DFT results

According to r²SCAN+rVV10, one N2 molecule in amorphous phase of GeSe (at rest in the lowest-energy site of one cell, centered 2.8 Å from the nearest atom of the pristine glass, shortest contact N–Se 2.94 Å) (remark: a learned potential made the glass) has a Bader charge of the molecule of -0.11 e, a bond length in the molecule of 1.116 Å, a largest displacement of an atom of the glass of 0.35 Å and a strain energy of the glass of 0.15 eV.